First-principles data

the gas-phase dissociative ionization e⁻ + (CF3)2C=CH2 → CF3C(CF2)CH2 + F⁺ + 2 e⁻, parent molecule: hexafluoroisobutene; CCSD(T)//ωB97X-D3(BJ); thermochemical reaction threshold ΔE(0 K) 22.26 eV